DFT results

compound; case; functional; remark; result
2H-aluminum nitride; complex formed by a Mg-for-Al substitution and a C-for-N substitution, charge 0, spin 1, about Cs symmetry, nucleus: N with 3 Al at 1.84 to 1.87 Å and 1 Mg at 1.99 Å, 3.33 Å from the atom with the most spin, mean of 2 alike; hybrid DFT (HSE06); the ground state is unsure; "¹⁴N Fermi contact hyperfine constant 1.59 MHz; dipolar hyperfine coupling T of ¹⁴N (A∥ = A_iso + 2T) 1.15 MHz; e²Qq/h (¹⁴N) -0.48 MHz; EFG asymmetry parameter η 0.67; site spin magnetisation (Voronoi-cell integration) 0.039 electrons; s-orbital spin population in the atom's PAW sphere 0.002 electrons"
alpha-gallium(III) nitride; complex formed by a N vacancy defect and an In-for-Ga substitution, charge 0, spin 1/2, about Cs symmetry, nucleus: N with 4 Ga at 1.93 to 1.96 Å, 3.85 Å from the atom with the most spin, mean of 2 alike; PBEsol on HSE06 geometries; -; "¹⁴N Fermi contact hyperfine constant 14.7 MHz; dipolar hyperfine coupling T of ¹⁴N (A∥ = A_iso + 2T) 0.86 MHz; e²Qq/h (¹⁴N) 0.42 MHz; site spin magnetisation (Voronoi-cell integration) 0.023 electrons"
hexagonal boron nitride; complex formed by a C-for-B substitution and a C-for-B substitution, at the measured lattice, charge +1, spin 1/2, about C2v symmetry, nucleus: N with 1 C at 1.39 Å and 2 B at 1.47 to 1.48 Å, 1.39 Å from the atom with the most spin, mean of 2 alike; hybrid DFT (HSE06); -; "¹⁴N Fermi contact hyperfine constant -3.41 MHz; dipolar hyperfine coupling T of ¹⁴N (A∥ = A_iso + 2T) 1.81 MHz; e²Qq/h (¹⁴N) 2.67 MHz; EFG asymmetry parameter η 0.20; site spin magnetisation (Voronoi-cell integration) 0.031 electrons; s-orbital spin population in the atom's PAW sphere -0.001 electrons"